Simulation summary

Crystal & Case & Method & Remark & Result \\
\hline
C on O's site near the interface of amorphous Al2O3 on amorphous In3GaZn2O8 & 2.3 Å into the amorphous In3GaZn2O8 from interface 1 & DFT-r2SCAN & one site in one model; one charge is only metastable; the glass itself may hold the carrier; a nearby site is lower; a lower state of another sort isn't counted; includes a wider rearrangement of the stack; an unsure charge correction; the same calculation in HSE06 missed its lab check & trap energy ET − EV for the +6/+4 transition, with respect to the a-In₃GaZn₂O₈ valence band 1.64 eV \\
In substituting for Hf near the a-HfO₂/a-In₃GaZn₂O₈ interface & a-HfO₂ side, 5.6 Å from interface 2, site with 6 O nearest neighbors & DFT-r2SCAN & one site in one model; a metastable level in HSE06; involves a charge at which the stack's own anions bond to each other; the same calculation in HSE06 missed its lab check & trap energy ET − EV for the +1/0 transition, with respect to the a-In₃GaZn₂O₈ valence band 0.46 eV \\